First-principles data

r2SCANh run on Rb2LiYP2 (P-4m2) finished: net moment = 0.00 μB per atom
r2SCAN run on BiGaO3 (R-3) finished: energy of formation = -1.64 eV per atom